Simulation summary

According to DFT-PBE, ZnSiO3 (R32) has an E_f of -2.02 eV atom⁻¹. As measured, ZnSiO3 (phase not stated) has a formation enthalpy of -1260 kJ/mol (298 K). At the SCAN level, Ba2O6SnZr (Fm-3m) shows an E_f of -3.14 eV atom⁻¹. According to DFT (r2SCAN), BInPSb (Pmm2) (remark: doubtful: it includes the strain energy of another functional's geometry) has an E_f of 0.14 eV atom⁻¹. At the DFT (r2SCAN) level, AgTa3W4 (Pm) (remark: doubtful: it includes the strain energy of another functional's geometry) shows an E_f of 0.18 eV atom⁻¹. At the PET-OMat-S (machine-learned potential) level, CaCl5Ni (C2/c) shows an E_f of -1.39 eV atom⁻¹. At the DFT-PBEsol level, Hf2NaO6Sc (Pmm2) shows an E_f of -3.18 eV atom⁻¹. According to r2SCAN+D4, Cs3K2Cl5 (P4/mmm) (remark: doubtful: it includes the strain energy of another functional's geometry) has an E_f of -2.22 eV atom⁻¹. At the DFT-PBEsol level, AlBNSb (R3m) shows an E_f of 0.05 eV atom⁻¹.